## Cs4Au4I7Br5 (Cmm2, no. 35)
SCAN results
remark: doubtful: it includes the strain energy of another functional's geometry
E_mix (ref. CsAuBr3 and CsAuI3, both I4/mmm): 0.419 meV/atom